Calculated properties

Within HSE06 on r2SCAN geometries, a Ga atom (bonded to 4 O; 3.38 Å from the defect) at interstitial H (charge -1; as a hydroxyl; nearest metals Zn at 2.5 Å, In at 2.9 Å, Ga at 3.3 Å, Ga at 3.4 Å and Zn at 3.6 Å) in amorphous InGaZnO4 of low density (4.75 g/cm³) (remark: such values missed their lab check; a learned potential made the glass; it may ionize in a larger cell; metals trap two of the electrons, and in HSE06 such forms are almost never as stable as charge +1) is found to have a quadrupole coupling C_Q of ⁷¹Ga of 12.1 MHz.